Computed values

Q: What does scalar-relativistic MP2 give for an isolated B⁰–Hf⁰ atom pair (lowest electronic state found, relative to the separated-atom limit) (remark: not checked against measurements)?
A: The interatomic potential at 0.15 Å is 10614.6 eV, the interatomic potential at 0.2 Å is 5843.0 eV, the interatomic potential at 0.25 Å is 3539.4 eV, the interatomic potential at 0.35 Å is 1561.9 eV, the interatomic potential at 0.4 Å is 1085.0 eV and the interatomic potential at 0.45 Å is 770.3 eV.

Task: estimate the scalar-relativistic MP2 result for an isolated V⁰–Mn⁰ atom pair (lowest electronic state found, relative to the separated-atom limit) (remark: not checked against measurements).
Answer: interatomic potential at 0.6 Å 525.8 eV, interatomic potential at 0.7 Å 273.0 eV, interatomic potential at 0.8 Å 147.2 eV and interatomic potential at 0.9 Å 80.13 eV

Task: estimate the scalar-relativistic r2SCAN result for an isolated pair of neutral Cl and Ir atoms (lowest electronic state found, relative to the separate atoms) (remark: not checked against measurements).
Answer: interatomic potential at 0.7 Å 585.0 eV, interatomic potential at 0.8 Å 352.8 eV and interatomic potential at 0.9 Å 213.6 eV

Task: estimate the scalar-relativistic MP2 result for an isolated P⁰–W⁰ atom pair (lowest electronic state found, relative to the separated-atom limit) (remark: not checked against measurements; lacks spin-orbit coupling, which matters here).
Answer: interatomic potential at 1.6 Å 3.538 eV, interatomic potential at 1.8 Å -2.141 eV and interatomic potential at 2 Å -3.413 eV

Q: What does scalar-relativistic r2SCAN give for an isolated He⁰–Ga⁰ atom pair (lowest electronic state found, relative to the separated-atom limit) (remark: not checked against measurements)?
A: The interatomic potential at 0.3 Å is 523.4 eV, the interatomic potential at 0.35 Å is 356.8 eV, the interatomic potential at 0.4 Å is 254.1 eV, the interatomic potential at 0.45 Å is 187.6 eV, the interatomic potential at 0.5 Å is 142.3 eV and the interatomic potential at 0.6 Å is 85.42 eV.

Task: estimate the scalar-relativistic Hartree-Fock result for an isolated Ar⁰–La⁰ atom pair (lowest electronic state found, relative to the separated-atom limit) (remark: not checked against measurements).
Answer: interatomic potential at 0.25 Å 10392.6 eV, interatomic potential at 0.3 Å 6751.7 eV, interatomic potential at 0.35 Å 4553.1 eV, interatomic potential at 0.4 Å 3206.0 eV, interatomic potential at 0.45 Å 2340.2 eV and interatomic potential at 0.5 Å 1749.0 eV

Q: What does scalar-relativistic ωB97M-V give for an isolated F⁰–Ti⁰ atom pair (lowest electronic state found, relative to the separated-atom limit) (remark: not checked against measurements)?
A: The interatomic potential at 0.4 Å is 882.7 eV, the interatomic potential at 0.45 Å is 647.0 eV, the interatomic potential at 0.5 Å is 471.2 eV, the interatomic potential at 0.6 Å is 248.9 eV, the interatomic potential at 0.7 Å is 136.7 eV and the interatomic potential at 0.8 Å is 78.59 eV.

Task: estimate the scalar-relativistic r2SCAN result for an isolated P⁰–Tl⁰ atom pair (lowest electronic state found, relative to the separated-atom limit) (remark: not checked against measurements).
Answer: interatomic potential at 0.6 Å 993.0 eV, interatomic potential at 0.7 Å 597.8 eV, interatomic potential at 0.8 Å 364.4 eV and interatomic potential at 0.9 Å 223.7 eV

Task: estimate the scalar-relativistic PBE0 result for an isolated Al⁰–Re⁰ atom pair (lowest electronic state found, relative to the separated-atom limit) (remark: not checked against measurements; lacks spin-orbit coupling, which matters here).
Answer: interatomic potential at 1.5 Å 12.58 eV, interatomic potential at 1.6 Å 7.605 eV, interatomic potential at 1.8 Å 1.942 eV, interatomic potential at 2 Å -0.494 eV and interatomic potential at 2.2 Å -1.280 eV

Q: What does scalar-relativistic CCSD(T) give for an isolated Mn⁰–Fe⁰ atom pair (lowest electronic state found, relative to the separated-atom limit) (remark: not checked against measurements)?
A: The interatomic potential at 0.6 Å is 549.5 eV, the interatomic potential at 0.7 Å is 295.6 eV, the interatomic potential at 0.8 Å is 168.1 eV, the interatomic potential at 0.9 Å is 97.45 eV, the interatomic potential at 1 Å is 56.24 eV and the interatomic potential at 1.1 Å is 32.00 eV.

Q: What does scalar-relativistic LDA give for an isolated Cu⁰–Ga⁰ atom pair (lowest electronic state found, relative to the separated-atom limit) (remark: not checked against measurements)?
A: The interatomic potential at 0.6 Å is 766.7 eV, the interatomic potential at 0.7 Å is 448.2 eV, the interatomic potential at 0.8 Å is 265.8 eV, the interatomic potential at 0.9 Å is 160.5 eV, the interatomic potential at 1 Å is 95.84 eV and the interatomic potential at 1.1 Å is 57.14 eV.

Task: estimate the scalar-relativistic ωB97M-V result for an isolated Sc⁰–Lu⁰ atom pair (lowest electronic state found, relative to the separated-atom limit) (remark: not checked against measurements).
Answer: interatomic potential at 0.7 Å 601.5 eV, interatomic potential at 0.8 Å 356.3 eV, interatomic potential at 0.9 Å 216.3 eV, interatomic potential at 1 Å 134.8 eV, interatomic potential at 1.1 Å 86.48 eV and interatomic potential at 1.2 Å 56.39 eV